[r2SCAN] Ru substituting for Al at the coincidence interface of Al-terminated θ-CuAl2(001) with Ti(0001), one solute atom per 1.08 nm², matched at 3:15 surface cells, rotated by 15°, Ti strained by 0.1% and -3.6% (remark: this method missed its lab check; an idealized interface, with no sites tried inside the Ti; the partner has distorted; the host has moments that may be an artifact; the interface was relaxed in a higher electronic state; the conductor would break within itself first; the fracture surfaces are metastable): Rice-Wang change in the work of separation per solute atom (negative if embrittling) (solute on the CuAl2 fracture surface) = 0.85 eV, change in the work of separation per area (solute on the CuAl2 fracture surface) = 0.13 J/m²
[harmonic transition-state theory on rev-vdW-DF2] *MoN(PF₃)₃ → *MoN(PF₃)₂ + *PF₃ on β-Mo₂N(001) (Mo/N-terminated) (remark: this method missed its lab check on barriers): log10 of the backward rate constant in s⁻¹ (300 °C, per site at unit coverages) = 6.4
[PBEsol on rescaled r²SCAN geometries] Ni₂Si (dinickel silicide) [Pnma, #62], freestanding 1.23-nm-thick (100)-oriented thin film, 30 atomic layers, both faces Ni-terminated and cut 0.63 Å above the next Ni layer, 300 K, current along [010] (remark: not checked against measurements): ballistic conductance per width (Fermi level shifted by -0.2 eV) = 10.6 G₀/nm, ballistic conductance per width (Fermi level shifted by -0.1 eV) = 9.70 G₀/nm, ballistic conductance per width (Fermi level shifted by +0.1 eV) = 7.00 G₀/nm, ballistic conductance per width (Fermi level shifted by +0.2 eV) = 6.18 G₀/nm
[RPBE//rev-vdW-DF2] scission of surface-bound CNH₂ into surface-bound NH₂ and a carbon adatom on the Al/Ru termination of RuAl(110) (remark: not checked against measurements): reaction energy (each species adsorbed separately) = 0.19 eV
[r2SCAN] Al diffusion along the coincidence interface of Cu(111) with N-terminated wurtzite AlN(000-1), matched at 13:9 surface cells, rotated by 13.9°, AlN strained by -2.2% and -2.2% (remark: this method missed its lab check; an idealized interface; the cell's two interfaces act on each other across the thin layer): energy of the substitutional Al above the most stable state of Al there = 0.00 eV, energy of the pair of substitutional Al and a vacancy on Cu sites above the most stable state of Al there = 0.24 eV, energy of the Al interstitial or interstitialcy above the most stable state of Al there = 0.26 eV
[HSE06] C [Fd-3m], Na on C's site, charge 0, spin 3/2, about Td symmetry, nucleus: Na with 12 C at 1.90 to 2.57 Å, part of the defect, 1.9 Å from the atom with the most spin: quadrupole coupling eQVzz/h of ²³Na = 0.00 MHz, net spin on the atom (in its Voronoi cell) = 0.155 electrons, net s spin on the atom (in its PAW sphere) = -0.015 electrons, net p spin on the atom (in its PAW sphere) = 0.127 electrons
[ωB97X-D3(BJ)] product complex for the gas-phase ligand-exchange reaction WBr₅ + AlI₃ → WBr₄I + AlBrI₂, doublet: W-Br distance (bond that the reaction breaks) = 2.69 Å, W-Br Mayer bond order (bond that the reaction breaks) = 0.54, Al-I distance (bond that the reaction breaks) = 5.58 Å, Al-I Mayer bond order (bond that the reaction breaks) = 0.00, W-I distance (bond that the reaction forms) = 2.56 Å, W-I Mayer bond order (bond that the reaction forms) = 1.36
[r²SCAN+rVV10] a 6-atom Zn cluster on α-cristobalite SiO2(101) with 4.9 single silanols per nm², lowest heaped or upright form: shortest Zn-Zn distance within the cluster = 2.53 Å, shortest distance to a surface O atom = 2.41 Å, net Bader charge on the cluster = 0.18 e, net Hirshfeld spin moment on the cluster = 0.0 μB, adhesion energy against the free cluster frozen in this shape (positive if bound) = 0.85 eV
[r2SCAN] 4H-SiC [P63mc], Cl on C's site next to Sc on Si's site, 4H polytype, charge +2, on the C site with 4 Si at 1.89 Å and the Si site with 4 C at 1.88 to 1.89 Å, atom: Sc with 4 C at 2.06 to 2.33 Å, 1 Cl at 2.49 Å and 3 Si at 2.66 to 2.67 Å, part of the defect: Bader charge of Sc (ground state) = 1.66 e
[DD-PBE0 on HSE06 geometries] rock-salt magnesium monoxide, Cr_Mg, charge +2, spin 1, about C2h symmetry: net spin on all the Cr atoms = 2.00 electrons, net spin on all the Mg atoms = 0.01 electrons, net spin on all the O atoms = 0.00 electrons
[PBEsol on r²SCAN geometries] NbC (columbium carbide) [Fm-3m, #225], Mnᵢ (remark: not checked against measurements; the ideal crystal is unstable in this method): solution energy (against bulk Mn) = 4.84 eV
[r²SCAN+rVV10] clean Si(001)-2×1, band of the antisymmetric stretch of H bonded to Ge and Si (one mode per cell) at the reacting site after the step Ge2H6(g) → Ge2H5* + H* (at neighbouring atoms of two dimers in one row (bare Si and bare Ge)), 2.4 nm² cell (remark: not checked against measurements; the product may have lower forms): infrared intensity (per cell, field normal to the surface) = 200 km/mol